Simulation summary

tetragonal TmAgTe2; r²SCAN + spin-orbit coupling (remark: The undoped crystal's own electrons and holes change the coefficient by 10 μV/K or more up to 10¹⁸ per cm³ at 900 K, and the second set's often at heavier doping and lower temperature too. Those values hang on the gap, and on giving electrons and holes the same relaxation time. r2SCAN usually makes a gap too narrow. In the DFT code and without spin-orbit coupling, HSE06 gives these bands a gap of 1.40 eV); undoped Seebeck coefficient with scattering by density of states (600 K) 528 μV/K; undoped Seebeck coefficient with scattering by density of states (900 K) 306 μV/K
delafossite silver indium oxide; HSE06 + spin-orbit coupling; undoped Seebeck coefficient with scattering by density of states (900 K) -858 μV/K
CaYBiSe4 (No. 10); r²SCAN + spin-orbit coupling; undoped Seebeck coefficient with scattering by density of states (600 K) -244 μV/K; undoped Seebeck coefficient with scattering by density of states (900 K) -438 μV/K
SVPO (Ag2VO2(PO4)) (No. 12); r²SCAN + spin-orbit coupling (remark: The holes are so heavy that they may hop rather than move in bands, which the calculation assumes); undoped Seebeck coefficient with scattering by density of states (900 K) -540 μV/K
MgAl2Si2 (No. 164); r²SCAN + spin-orbit coupling (remark: The undoped crystal's own electrons and holes change the coefficient by 10 μV/K or more up to 10²¹ per cm³ at 300 K, up to 10²¹ at 600 K and up to 10²¹ at 900 K, and the second set's often at heavier doping and lower temperature too. Those values, of which some even have their sign reversed, hang on the overlap, and on giving electrons and holes the same relaxation time. r2SCAN can close a real gap. HSE06 gives these bands no gap); undoped Seebeck coefficient with scattering by density of states (300 K) -18 μV/K; undoped Seebeck coefficient with scattering by density of states (600 K) -29 μV/K; undoped Seebeck coefficient with scattering by density of states (900 K) -34 μV/K
YAgCr2O8 (No. 82); r²SCAN + spin-orbit coupling (remark: The undoped crystal's own electrons and holes change the coefficient by 10 μV/K or more up to 10¹⁸ per cm³ at 900 K, and the second set's often at heavier doping and lower temperature too. Those values hang on the gap, and on giving electrons and holes the same relaxation time. r2SCAN usually makes a gap too narrow. HSE06 gives these bands a gap of 2.37 eV; The holes are so heavy that they may hop rather than move in bands, which the calculation assumes); undoped Seebeck coefficient with scattering by density of states (900 K) -763 μV/K
Hg2ZnSe3 (No. 9); r²SCAN + spin-orbit coupling (remark: The undoped crystal's own electrons and holes change the coefficient by 10 μV/K or more up to 10¹⁹ per cm³ at 300 K, up to 10²⁰ at 600 K and up to 10²⁰ at 900 K, and the second set's often at heavier doping and lower temperature too. Those values, of which some even have their sign reversed, hang on the gap, and on giving electrons and holes the same relaxation time. r2SCAN usually makes a gap too narrow. HSE06 gives these bands a gap of 0.47 eV); undoped Seebeck coefficient with scattering by density of states (300 K) -21 μV/K; undoped Seebeck coefficient with scattering by density of states (600 K) -9 μV/K; undoped Seebeck coefficient with scattering by density of states (900 K) -13 μV/K
barium diuranate (BaU2O7) (No. 141); r²SCAN + spin-orbit coupling (remark: The holes are so heavy that they may hop rather than move in bands, which the calculation assumes); undoped Seebeck coefficient with scattering by density of states (900 K) 330 μV/K
MoTe2 (P21/m); r²SCAN + spin-orbit coupling (remark: The undoped crystal's own electrons and holes change the coefficient by 10 μV/K or more up to 10²⁰ per cm³ at 300 K, up to 10²¹ at 600 K and up to 10²¹ at 900 K, and the second set's often at heavier doping and lower temperature too. Those values, of which some even have their sign reversed, hang on the overlap, and on giving electrons and holes the same relaxation time. r2SCAN can close a real gap. HSE06 gives these bands no gap); undoped Seebeck coefficient with scattering by density of states (300 K) -62 μV/K; undoped Seebeck coefficient with scattering by density of states (600 K) -43 μV/K; undoped Seebeck coefficient with scattering by density of states (900 K) -15 μV/K
Se2S (No. 4); r²SCAN + spin-orbit coupling; undoped Seebeck coefficient with scattering by density of states (900 K) 363 μV/K
TiRuRhAl (No. 216); r²SCAN + spin-orbit coupling (remark: The undoped crystal's own electrons and holes change the coefficient by 10 μV/K or more up to 10¹⁹ per cm³ at 300 K, up to 10²⁰ at 600 K and up to 10²⁰ at 900 K, and the second set's often at heavier doping and lower temperature too. Those values, of which some even have their sign reversed, hang on the gap, and on giving electrons and holes the same relaxation time. HSE06 gives these bands a gap of 0.45 eV); undoped Seebeck coefficient with scattering by density of states (300 K) 103 μV/K; undoped Seebeck coefficient with scattering by density of states (600 K) 96 μV/K; undoped Seebeck coefficient with scattering by density of states (900 K) 90 μV/K
chalcopyrite cadmium tin diarsenide (No. 122); HSE06 + spin-orbit coupling; undoped Seebeck coefficient with scattering by density of states (300 K) -405 μV/K; undoped Seebeck coefficient with scattering by density of states (600 K) -184 μV/K; undoped Seebeck coefficient with scattering by density of states (900 K) -120 μV/K
BaAgBiTe3 (No. 11); HSE06 + spin-orbit coupling; undoped Seebeck coefficient with scattering by density of states (300 K) -872 μV/K; undoped Seebeck coefficient with scattering by density of states (600 K) -459 μV/K; undoped Seebeck coefficient with scattering by density of states (900 K) -312 μV/K
Mg3Nb6O11 (No. 164); HSE06 + spin-orbit coupling; undoped Seebeck coefficient with scattering by density of states (600 K) -284 μV/K; undoped Seebeck coefficient with scattering by density of states (900 K) -289 μV/K
La2PtO4 (No. 64); HSE06 + spin-orbit coupling; undoped Seebeck coefficient with scattering by density of states (900 K) -952 μV/K
BiInO4 (No. 13); r²SCAN + spin-orbit coupling (remark: The undoped crystal's own electrons and holes change the coefficient by 10 μV/K or more up to 10¹⁹ per cm³ at 300 K, up to 10²⁰ at 600 K and up to 10²¹ at 900 K, and the second set's often at heavier doping and lower temperature too. Those values, of which some even have their sign reversed, hang on the gap, and on giving electrons and holes the same relaxation time. r2SCAN usually makes a gap too narrow. HSE06 gives these bands a gap of 1.16 eV); undoped Seebeck coefficient with scattering by density of states (300 K) -323 μV/K; undoped Seebeck coefficient with scattering by density of states (600 K) -134 μV/K; undoped Seebeck coefficient with scattering by density of states (900 K) -90 μV/K
CoGeS (P21/c); r²SCAN + spin-orbit coupling (remark: The undoped crystal's own electrons and holes change the coefficient by 10 μV/K or more up to 10¹⁸ per cm³ at 300 K, up to 10²⁰ at 600 K and up to 10²⁰ at 900 K, and the second set's often at heavier doping and lower temperature too. Those values hang on the gap, and on giving electrons and holes the same relaxation time. r2SCAN usually makes a gap too narrow. HSE06 gives these bands a gap of 0.39 eV); undoped Seebeck coefficient with scattering by density of states (300 K) 375 μV/K; undoped Seebeck coefficient with scattering by density of states (600 K) 214 μV/K; undoped Seebeck coefficient with scattering by density of states (900 K) 147 μV/K
vacancy-ordered double perovskite Cs2PtBr6 (Fm-3m); r²SCAN + spin-orbit coupling (remark: The undoped crystal's own electrons and holes change the coefficient by 10 μV/K or more up to 10¹⁸ per cm³ at 900 K, and the second set's often at heavier doping and lower temperature too. Those values hang on the gap, and on giving electrons and holes the same relaxation time. r2SCAN usually makes a gap too narrow. HSE06 gives these bands a gap of 2.20 eV); undoped Seebeck coefficient with scattering by density of states (900 K) -797 μV/K
enargite-type copper(I) tetrathiophosphate; r²SCAN + spin-orbit coupling (remark: The undoped crystal's own electrons and holes change the coefficient by 10 μV/K or more up to 10¹⁸ per cm³ at 900 K, and the second set's often at heavier doping and lower temperature too. Those values hang on the gap, and on giving electrons and holes the same relaxation time. r2SCAN usually makes a gap too narrow. HSE06 gives these bands a gap of 2.24 eV); undoped Seebeck coefficient with scattering by density of states (900 K) -104 μV/K
2H-calcium digermanide; r²SCAN + spin-orbit coupling (remark: The undoped crystal's own electrons and holes change the coefficient by 10 μV/K or more up to 10²⁰ per cm³ at 300 K, up to 10²⁰ at 600 K and up to 10²⁰ at 900 K, and the second set's often at heavier doping and lower temperature too. Those values, of which some even have their sign reversed, hang on the overlap, and on giving electrons and holes the same relaxation time. r2SCAN can close a real gap. HSE06 gives these bands no gap); undoped Seebeck coefficient with scattering by density of states (300 K) 26 μV/K; undoped Seebeck coefficient with scattering by density of states (600 K) 59 μV/K; undoped Seebeck coefficient with scattering by density of states (900 K) 58 μV/K
2H-silver gallate; r²SCAN + spin-orbit coupling (remark: The undoped crystal's own electrons and holes change the coefficient by 10 μV/K or more up to 10¹⁸ per cm³ at 900 K, and the second set's often at heavier doping and lower temperature too. Those values hang on the gap, and on giving electrons and holes the same relaxation time. r2SCAN usually makes a gap too narrow. HSE06 gives these bands a gap of 2.05 eV); undoped Seebeck coefficient with scattering by density of states (900 K) -592 μV/K
Cu2HgSnSe2S2 (Fmm2); r²SCAN + spin-orbit coupling (remark: The undoped crystal's own electrons and holes change the coefficient by 10 μV/K or more up to 10¹⁹ per cm³ at 300 K, up to 10²⁰ at 600 K and up to 10²⁰ at 900 K, and the second set's often at heavier doping and lower temperature too. Those values, of which some even have their sign reversed, hang on the gap, and on giving electrons and holes the same relaxation time. r2SCAN usually makes a gap too narrow. HSE06 gives these bands a gap of 0.54 eV); undoped Seebeck coefficient with scattering by density of states (300 K) -115 μV/K; undoped Seebeck coefficient with scattering by density of states (600 K) -74 μV/K; undoped Seebeck coefficient with scattering by density of states (900 K) -56 μV/K
BaSrMgAs2 (Cmc21); HSE06 + spin-orbit coupling; undoped Seebeck coefficient with scattering by density of states (900 K) -641 μV/K
MgCd2ZnTe4 (I-4); r²SCAN + spin-orbit coupling; undoped Seebeck coefficient with scattering by density of states (900 K) -848 μV/K